TiN (100), bare, pyrrole adsorbed, 1.16 nm² cell | transition-state theory on optB88-vdW//r2SCAN+rVV10 (remark: not checked against measurements) | Arrhenius activation energy Ea,des for desorption of the intact molecule, T = 250 °C 0.67 eV | log10 of the rate coefficient for molecular desorption in s⁻¹ at 150 °C 8.1 | log10 of the rate coefficient for molecular desorption in s⁻¹ at 250 °C 9.7 | log10 of the rate coefficient for molecular desorption in s⁻¹ at 350 °C 10.7 | log10 of the rate coefficient for molecular desorption in s⁻¹ at 450 °C 11.4
amorphous HfO2 film surface with an areal OH density of 6.7/nm², 1,2,4-triazole adsorbed, 1.19 nm² cell | transition-state theory on HSE06-D3(BJ)//r2SCAN+rVV10 (remark: not checked against measurements; one patch of a glass that a learned potential made) | Arrhenius activation energy Ea,des for desorption of the intact molecule, T = 250 °C 1.40 eV | log10 of the rate coefficient for molecular desorption in s⁻¹ at 150 °C 0.6 | log10 of the rate coefficient for molecular desorption in s⁻¹ at 250 °C 3.8 | log10 of the rate coefficient for molecular desorption in s⁻¹ at 350 °C 6.0 | log10 of the rate coefficient for molecular desorption in s⁻¹ at 450 °C 7.5
a-Si3N4 with 4.3 NH2/nm² and 4.3 NH/nm², HfCl4 adsorbed on a full inhibitor layer of benzoic acid (bound by PhCOOH + NH2* → C7H5O2* + NH3; 4.3 per nm²), less one molecule per cell,, 1.16 nm² cell | transition-state theory on optB88-vdW//r2SCAN+rVV10 (remark: not checked against measurements; one patch of a glass that a learned potential made; the slab has a lower form; with estimated vibrations) | Arrhenius activation energy Ea,des for desorption of the intact molecule, T = 250 °C 0.65 eV | log10 of the rate coefficient for molecular desorption in s⁻¹ at 150 °C 8.8 | log10 of the rate coefficient for molecular desorption in s⁻¹ at 250 °C 10.3 | log10 of the rate coefficient for molecular desorption in s⁻¹ at 350 °C 11.2
methylated a-SiO2 representing SiOCH, with surface densities of 2.8 nm⁻² for Si-CH3 and 1.4 nm⁻² for OH, dicarbonyl(cyclopentadienyl)cobalt adsorbed, 1.45 nm² cell | transition-state theory on optB88-vdW//r2SCAN+rVV10 (remark: not checked against measurements; one patch of a glass that a learned potential made; the slab may have a lower form) | Arrhenius activation energy Ea,des for desorption of the intact molecule, T = 250 °C 0.82 eV | log10 of the rate coefficient for molecular desorption in s⁻¹ at 150 °C 7.8 | log10 of the rate coefficient for molecular desorption in s⁻¹ at 250 °C 9.7 | log10 of the rate coefficient for molecular desorption in s⁻¹ at 350 °C 10.9 | log10 of the rate coefficient for molecular desorption in s⁻¹ at 450 °C 11.8
clean Mo(110), MoCl5 adsorbed on a full inhibitor layer of p-toluidine (bound by toluidine → C7H8N* + ½ H2; 2.0 per nm²), less one molecule per cell,, 1.54 nm² cell | transition-state theory on rev-vdW-DF2//r2SCAN+rVV10 (remark: not checked against measurements; with estimated vibrations) | Arrhenius activation energy Ea,des for desorption of the intact molecule, T = 400 °C 4.98 eV | log10 of the rate coefficient for molecular desorption in s⁻¹ at 250 °C -29.9 | log10 of the rate coefficient for molecular desorption in s⁻¹ at 400 °C -19.2 | log10 of the rate coefficient for molecular desorption in s⁻¹ at 550 °C -12.4
clean W(110), SiH2I2 adsorbed, 1.13 nm² cell | transition-state theory on optB88-vdW//r2SCAN+rVV10 (remark: not checked against measurements; a lower, reacted state exists) | Arrhenius activation energy Ea,des for desorption of the intact molecule, T = 250 °C 3.07 eV | log10 of the rate coefficient for molecular desorption in s⁻¹ at 150 °C -19.0 | log10 of the rate coefficient for molecular desorption in s⁻¹ at 250 °C -12.0 | log10 of the rate coefficient for molecular desorption in s⁻¹ at 350 °C -7.3 | log10 of the rate coefficient for molecular desorption in s⁻¹ at 450 °C -3.9
amorphous Al2O3 with 7.2 OH per nm², Mo(CO)6 adsorbed on a full inhibitor layer of (dimethylamino)trimethylsilane (bound by SiMe3(NMe2) + H* → SiC3H9* + C2H7N; 2.7 per nm²), 1.11 nm² cell | transition-state theory on optB88-vdW//r2SCAN+rVV10 (remark: not checked against measurements; one patch of a glass that a learned potential made; the slab has a lower form; with estimated vibrations) | Arrhenius activation energy Ea,des for desorption of the intact molecule, T = 250 °C 0.71 eV | log10 of the rate coefficient for molecular desorption in s⁻¹ at 150 °C 7.9 | log10 of the rate coefficient for molecular desorption in s⁻¹ at 250 °C 9.6 | log10 of the rate coefficient for molecular desorption in s⁻¹ at 350 °C 10.6
amorphous TiO2 film surface with an areal OH density of 4.1/nm², tricarbonyl(trimethylenemethane)ruthenium adsorbed on a full inhibitor layer of trimethoxy(propyl)silane (bound by Si(nPr)(OMe)3 + H* → SiC5H13O2* + CH4O; 2.0 per nm²), less one molecule per cell,, 1.46 nm² cell | transition-state theory on HSE06-D3(BJ)//r2SCAN+rVV10 (remark: not checked against measurements; one patch of a glass that a learned potential made; with estimated vibrations) | Arrhenius activation energy Ea,des for desorption of the intact molecule, T = 250 °C 0.81 eV | log10 of the rate coefficient for molecular desorption in s⁻¹ at 150 °C 7.9 | log10 of the rate coefficient for molecular desorption in s⁻¹ at 250 °C 9.8 | log10 of the rate coefficient for molecular desorption in s⁻¹ at 350 °C 11.0
bare Ru(0001), NH3 adsorbed on a full inhibitor layer of (dimethylamino)trimethylsilane (bound by SiMe3(NMe2) → SiC5H14N* + ½ H2; 1.9 per nm²), 1.57 nm² cell | transition-state theory on r2SCAN+rVV10 (remark: this method missed its lab check on layers' densities and losses) | Arrhenius activation energy Ea,des for desorption of the intact molecule, T = 250 °C 0.71 eV | log₁₀ of the Arrhenius prefactor for desorption of the intact molecule, in s⁻¹, at 250 °C 16.4 | log10 of the rate coefficient for molecular desorption in s⁻¹ at 150 °C 7.9 | log10 of the rate coefficient for molecular desorption in s⁻¹ at 250 °C 9.6 | log10 of the rate coefficient for molecular desorption in s⁻¹ at 350 °C 10.6 | log10 of the rate coefficient for molecular desorption in s⁻¹ at 450 °C 11.4
OH-terminated a-WO3 (4.1 OH/nm²) as a model for tungsten native oxide, MoCl5 adsorbed on a full inhibitor layer of butanethiol (bound by BuSH + OH* → C4H9S* + H2O; 4.1 per nm²), 1.46 nm² cell | transition-state theory on r2SCAN+rVV10 (remark: not checked against measurements; one patch of a glass that a learned potential made; with estimated vibrations) | Arrhenius activation energy Ea,des for desorption of the intact molecule, T = 400 °C 0.52 eV | log₁₀ of the Arrhenius prefactor for desorption of the intact molecule, in s⁻¹, at 400 °C 16.5 | log10 of the rate coefficient for molecular desorption in s⁻¹ at 250 °C 11.5 | log10 of the rate coefficient for molecular desorption in s⁻¹ at 400 °C 12.6
amorphous MoO3 slab with a surface OH density of 4.1 per nm², modeling the native oxide on molybdenum, tricarbonyl(trimethylenemethane)ruthenium adsorbed on a full inhibitor layer of acetic acid (bound by AcOH + OH* → C2H3O2* + H2O; 4.1 per nm²), 1.46 nm² cell | transition-state theory on optB88-vdW//r2SCAN+rVV10 (remark: not checked against measurements; a structure isn't fully relaxed; one patch of a glass that a learned potential made; the reference layer relaxed to a lower form; with estimated vibrations) | Arrhenius activation energy Ea,des for desorption of the intact molecule, T = 250 °C 0.63 eV | log10 of the rate coefficient for molecular desorption in s⁻¹ at 150 °C 10.0 | log10 of the rate coefficient for molecular desorption in s⁻¹ at 250 °C 11.5 | log10 of the rate coefficient for molecular desorption in s⁻¹ at 350 °C 12.4
clean Co(0001), bis(ethylcyclopentadienyl)ruthenium adsorbed on a full inhibitor layer of aniline (bound by aniline → C6H6N* + ½ H2; 2.0 per nm²), less one molecule per cell,, 1.47 nm² cell | transition-state theory on rev-vdW-DF2//r2SCAN+rVV10 (remark: not checked against measurements; with estimated vibrations) | Arrhenius activation energy Ea,des for desorption of the intact molecule, T = 250 °C 0.76 eV | log10 of the rate coefficient for molecular desorption in s⁻¹ at 150 °C 9.2 | log10 of the rate coefficient for molecular desorption in s⁻¹ at 250 °C 11.0 | log10 of the rate coefficient for molecular desorption in s⁻¹ at 350 °C 12.1
amorphous Ta2O5 film surface with an areal OH density of 4.7/nm², MoO2Cl2 adsorbed on a full inhibitor layer of ethanol (bound by EtOH + OH* → C2H5O* + H2O; 4.7 per nm²), less one molecule per cell,, 1.27 nm² cell | transition-state theory on r2SCAN+rVV10 (remark: not checked against measurements; one patch of a glass that a learned potential made; the slab has a lower form; with estimated vibrations) | Arrhenius activation energy Ea,des for desorption of the intact molecule, T = 400 °C 1.20 eV | log₁₀ of the Arrhenius prefactor for desorption of the intact molecule, in s⁻¹, at 400 °C 18.8 | log10 of the rate coefficient for molecular desorption in s⁻¹ at 250 °C 7.3 | log10 of the rate coefficient for molecular desorption in s⁻¹ at 400 °C 9.9 | log10 of the rate coefficient for molecular desorption in s⁻¹ at 550 °C 11.5